Computed values

When Hf5TiN5 (space group C2/m) is calculated with HSE12s, the density of states within about 0.4 eV of the Fermi energy is 0.329 states/eV per atom.
We ran HSE12 on Sn$_{2}$Zn$_{13}$Pt$_{20}$Mg$_{5}$ (space group I4) (closely spaced dopants) and found that its density of states within about 0.4 eV of the Fermi energy is 0.172 states/eV per atom.
We ran MS-B86bl on V2Al3 (space group C2/m) and found that its density of states within about 0.4 eV of the Fermi energy is 0.433 states/eV per atom.
When a Cd atom occupying a Mo lattice site in A15 IrMo$_{3}$ (on 1 of 24 sublattice sites) is calculated with TM, the density of states within about 0.4 eV of the Fermi energy is 0.973 states/eV per atom.
When a neutral vacancy on the Al sublattice in Al$_{2}$AuNb (space group P4/mmm) (32-atom supercell) is calculated with r2SCAN, the density of states within about 0.4 eV of the Fermi energy is 0.388 states/eV per atom.
When a neutral vacancy on the Cu sublattice (next to 11 Cu and 1 P) in Cu$_{8}$P (space group I4/mmm) (27-atom supercell) is calculated with HSE06, the density of states within about 0.4 eV of the Fermi energy is 0.243 states/eV per atom.
When a Pb atom occupying an Ag lattice site in Al$_{3}$Zn$_{4}$AgBa$_{2}$ (space group P$\bar{4}$m2) (on 1 of 4 sublattice sites) is calculated with LDA, the density of states within about 0.4 eV of the Fermi energy is 0.533 states/eV per atom.
When Ni$_{2}$YLa$_{2}$B$_{2}$N$_{3}$ (space group I4/mmm) is calculated with HSE06, the density of states within about 0.4 eV of the Fermi energy is 0.330 states/eV per atom.
When TiNbMoCo (space group F-43m) is calculated with r2SCAN, the density of states within about 0.4 eV of the Fermi energy is 0.615 states/eV per atom, the spin polarization near E$_{F}$ is 10.50 % and the highest spin magnetic moment among all atomic sites is 1.129 μB.
When a neutral vacancy on the Ni sublattice in Al$_{4}$Cu$_{2}$NiIr (space group Cmm2) (32-atom supercell) is calculated with r²SCAN+rVV10, the density of states within about 0.4 eV of the Fermi energy is 0.277 states/eV per atom.
When Ti8MnFe5Pd2 (space group I4/mmm) is calculated with BEEF-vdW, the density of states within about 0.4 eV of the Fermi energy is 0.790 states/eV per atom, the spin polarization near E$_{F}$ is 7.64 % and the highest spin magnetic moment among all atomic sites is 0.368 μB.
When an Ag atom occupying a Cu lattice site in GaCuPt$_{2}$Sr (space group I$\bar{4}$m2) (on 1 of 5 sublattice sites) is calculated with PBEsol, the density of states within about 0.4 eV of the Fermi energy is 0.425 states/eV per atom.